Computed values

Task: estimate the r²SCAN + a Boltzmann size-effect model result for Mg2Ni3Si Laves phase (monocrystalline with (11-20) top facet, current flow in the plane of that facet and normal to [1-10-1], zero surface specularity) (remark: not checked against measurements; its bulk resistivity comes from a calculation that missed its lab check).
Answer: resistivity of a 5 nm wide square wire at 295 K 72.4 micro-ohm cm, resistivity of a 10 nm wide square wire at 295 K 44.3 micro-ohm cm and resistivity of a 20 nm wide square wire at 295 K 30.2 micro-ohm cm

Task: estimate the r²SCAN+rVV10 result for Ag5 cluster on defective freestanding 1L-MoS2, with 1 of every 16 top-face S atoms missing (lowest-energy structure found, unreacted with the surface) (remark: this method missed its lab check).
Answer: energy per atom above the bulk-metal reference 1.05 eV and cohesive energy per atom of the adsorbed cluster, including its bonding to the surface, vs. free atoms (positive = bound) 2.12 eV

Task: estimate the a collision-limit estimate on ωB97M-V//PBE0-D3(BJ) result for the gas-phase reaction WPhCl5 → WCl5 + Ph (remark: not checked against measurements; spin-orbit coupling is treated only roughly).
Answer: log10 k_∞ (s⁻¹), upper bound, 200 °C 6.4, log10 k_∞ (s⁻¹), upper bound, 300 °C 8.7 and log10 k_∞ (s⁻¹), upper bound, 400 °C 10.2

Task: estimate the transition-state theory on HSE06-D3(BJ)//r²SCAN+rVV10 result for benzotriazole adsorbed on methylated amorphous SiO2 as a model for SiOCH, with 2.8 Si–CH3 nm⁻² and 1.4 OH nm⁻² (1.45 nm² surface unit cell, gas-phase pressure of 10 Pa) (remark: not checked against measurements; one patch of a glass that a learned potential made; the slab may have a lower form).
Answer: lg θ_eq for molecular adsorption at 250 °C, with no reactions considered -4.5

Task: estimate the r²SCAN+rVV10 result for Si(111), with one H on each top Si atom, after replacing 0.9 H per nm² by Cl (1.15 nm² cell).
Answer: mean Bader charge before modification of surface Si bonded to 1 Cl of the added atoms 0.67 e, final-state mean Bader charge of surface silicon bonded to 1 added Cl 0.56 e, initial mean bond distance to back-bonded Si neighbors, intact bonds, for surface Si that takes up 1 added Cl 2.346 Å and mean interatomic distance along intact Si–Si back bonds in the modified surface, for surface Si binding 1 added Cl 2.345 Å

Task: estimate the RPBE-D3//r²SCAN+rVV10 result for ZrCp(NMe2)3 adsorbed on bare AlN(10-10) (coverage 0.59 per nm², reacted: split into ZrC9H17N2 (on Al and N) and C2H6N (on Al), 1 Zr-N bond opened) (remark: not checked against measurements; other products may be lower).
Answer: reactive adsorption energy from the gas (negative if exothermic) -4.82 eV

Task: estimate the r²SCAN+rVV10 result for isolated Cu atom on a suspended pristine 1H-MoS2 monolayer (at the transition state for crossing the sheet).
Answer: distance of the atom from the monolayer mid-plane 0.00 Å, Bader charge of Cu 0.32 e, site-projected moment of Cu (Hirshfeld scheme) 0.12 μ_B, total magnetisation 1 μ_B, minimum Cu–Mo distance 2.21 Å and minimum Cu–S distance 2.36 Å

Task: estimate the RPBE//rev-vdW-DF2 result for the reaction Mo(CO)4* → Mo(CO)3* + CO* on Si-terminated hexagonal MoSi2(10-11).
Answer: forward activation barrier from the adsorbed reactant 0.11 eV

Task: estimate the r²SCAN+rVV10 result for AlCl3 adsorbed on fluorinated anatase TiO2(001), with 4.7 terminal F per nm² (adsorbed without dissociation, 0.78/nm²) (remark: not checked against measurements; the real surface's reconstruction is left out).
Answer: E_ads (vs. ½ Al2Cl6) -1.25 eV

Task: estimate the LAK result for CaIn2 [P63/mmc] (r2SCAN structure).
Answer: ρ₀λ product along a (constant mean free path approximation) 62.1 ×10⁻¹⁶ Ω m², ρλ along the c axis at constant λ 134 ×10⁻¹⁶ Ω m² and ρλ product (constant mean free path, from the direction-averaged conductivity) 75.6 ×10⁻¹⁶ Ω m²

Q: What does r²SCAN with semicore states give for a Ga atom (bonded to 4 O at 1.81 to 1.91 Å) (the higher in coupling of 2 such) in a-InGaZnO4 at a low density of 4.75 g/cm³ (melt-quench model no. 2, without defects) (remark: such values missed their lab check; a learned potential made the glass)?
A: The nuclear quadrupole coupling constant C_Q of ⁷¹Ga is 19.3 MHz.

Q: What does transition-state theory with Eckart tunneling on ωB97M-V//ωB97X-D3(BJ) give for the gas-phase protolysis MoO2Br2 + CH3CH(CH3)OH → MoO2(CH3CH(CH3)O)Br + HBr (remark: this method missed its lab check on rates)?
A: The high-pressure-limit log₁₀(reaction efficiency per collision) at 100 °C is -9.4, the high-pressure-limit log₁₀(reaction efficiency per collision) at 200 °C is -8.8, the high-pressure-limit log₁₀(reaction efficiency per collision) at 300 °C is -8.3 and the high-pressure-limit log₁₀(reaction efficiency per collision) at 400 °C is -8.0.

Q: What does CCSD(T)//PBE0-D3(BJ) give for the gas-phase reaction ZnH(NEt2) → ZnH2 + EtN=CHMe (remark: not checked against measurements)?
A: The ΔH_rxn at 298 K is 110.5 kJ/mol.

Task: estimate the B2GP-PLYP-D3(BJ)//ωB97X-D3(BJ) result for the gas-phase electron-impact dissociative ionization Ga(SiH3)3 + e⁻ → SiH3⁺ + Ga(SiH3)2 + 2e⁻ (remark: not checked against measurements).
Answer: reaction threshold energy from thermochemistry at 0 K 10.83 eV

Task: estimate the PBE0-D3(BJ)//ωB97X-D3(BJ) result for the product complex of the gas-phase ligand exchange MoCl4 + Al(N(CH3)2)3 → Mo(N(CH3)2)Cl3 + Al(N(CH3)2)2Cl (triplet electronic state) (remark: not checked against measurements).
Answer: 298 K enthalpy referenced to the isolated reactants -224.6 kJ/mol

Task: estimate the PBE0-D3(BJ) result for gaseous ScCp2(OiPr).
Answer: shortest Sc-C bond in the coordination sphere of the central atom 2.472 Å, largest Sc-C separation between central Sc and a ligand C 2.501 Å, Sc-O bond length (central atom to ligand) 1.888 Å, q_IAO of the central Sc 1.34 e and q_Bader(Sc), central atom 1.90 e